DFT results

[r²SCAN] W2N [I41/amd] (remark: the lattice has imaginary phonons at 295 K in one or more functionals): unit-cell parameter a = 4.288 Å, cell length c = 7.858 Å
[rev-vdW-DF2//r2SCAN+rVV10] hydroxylated hexagonal La2O3(0001), with 10.0 OH per nm², reaction O-H* + O-HfCl3* → (O)2HfCl2* + HCl (later ligand exchange; following O-H* + HfCl4 → O-HfCl3* + HCl; the grafted Hf is bonded to one O and two OH of the surface), 1.20 nm² cell (remark: r2SCAN+rVV10 missed its lab check on barriers; a lower path may exist; the saddle may be that of another motion): activation energy = 1.59 eV, reverse barrier height with respect to the products in their adsorbed state = 0.13 eV, overall energy barrier including desorption (largest rise from any state to a later one) = 1.87 eV
[CCSD(T)//ωB97X-D3(BJ)] dissociative ionization of gaseous CF₂ICF₂I into CF₂ICF₂ + I⁺ + 2 e⁻ by electron impact, parent molecule: tetrafluoro-1,2-diiodoethane: thermochemical threshold at 0 K = 12.41 eV
[ωB97M-V/C-PCM//B3LYP-D4] aqueous-phase reaction [Si(OH)₃(SiH₂BH₃)]⁻ + HF → [SiH₃(BH₃)]⁻ + SiF(OH)₃, pure water as a continuum only, non-dissociated solutes at 1 mol/L (remark: ωB97M-V favors borates' fluorination far too much, to judge by measurements; continuum solvation is poor at so high a charge): G(products) − G(reactants) at 25 °C = -163.0 kJ/mol
[RPBE//rev-vdW-DF2] MoOI₄ adsorbate on Mo₃Si(110), Si-terminated (remark: the same calculation in rev-vdW-DF2 missed its lab check on binding energies): ΔG of adsorption at 200 °C and a pressure of 10 Pa, harmonic adsorbate model = -0.69 eV, ΔG of adsorption at 300 °C and a pressure of 10 Pa, harmonic adsorbate model = -0.39 eV, ΔG of adsorption at 400 °C and a pressure of 10 Pa, harmonic adsorbate model = -0.09 eV
[rev-vdW-DF2] amorphous SiO₂ surface with 4.1 OH groups per nm², band of the bend of OH bonded to Si (3 modes per cell) at the reacting site after the step O-H* + HfCl4 → O-HfCl3* + HCl, 1.5 nm² per periodic cell (remark: not checked against measurements; one small patch, and a learned potential made the glass; the product may have lower forms): infrared intensity per cell for polarization perpendicular to the surface = 31 km/mol
[r2SCAN+rVV10//rev-vdW-DF2] elementary step cyclo[CH(CH₂CH₃)CH₂CH₂CH₂CH₂]* → cyclo[C(CH₂CH₃)CH₂CH₂CH₂CH₂]* + H* on the Al/Co-terminated CoAl(110) surface (remark: not checked against measurements; the slab's lower magnetic state isn't used): reaction energy for separately adsorbed reactants and products = 0.30 eV
[RPBE//rev-vdW-DF2] Al(CH₃)₃* + RuCl₄* → Al(CH₃)₃Cl* + RuCl₃* on RuAl(100) (Al termination) (remark: this method puts whole depositions too far uphill; an adsorbate has partly split; a bond is so stretched that an adsorbate may be little more than its pieces): reaction energy for separately adsorbed reactants and products = -0.17 eV